Compound	Method	Remark	Valence band offset [eV]	Conduction band offset [eV]
cation-first AlSb/GaSb heterojunction with Ge–Ge pairs at +0% substrate strain	our DFT code (r²SCAN)	positive if it keeps its carrier in the second material	0.736	0.213
Al3GaAs4/GaAs heterostructure with a cation-first interface and +1% strain in GaAs	VASP (PBE)	positive if it keeps its carrier in the second material	0.380	0.327